First-principles data

Calculations on ReO4⁻ (aq) (singlet tetrahedral complex) with ωB97M-V/SMD//B3LYP-D4 with 12 explicit outer waters yield an average total charge on the outer waters (IAO analysis) of -0.21 e.
With rev-vdW-DF2, we obtain for WSe2 (2H, freestanding monolayer, 2% biaxial tension) with Se in place of one W atom a ground-state charge for electron chemical potential at midgap of 0.00 e.